Calculated properties

compound & symmetry & method & remark & energy of mixing from BeS and CuS in the F-43m structure [meV/atom] \\
\hline
BeCuS$_2$ & No. 115 & HSE & doubtful: it includes the strain energy of another functional's geometry & 41.70 \\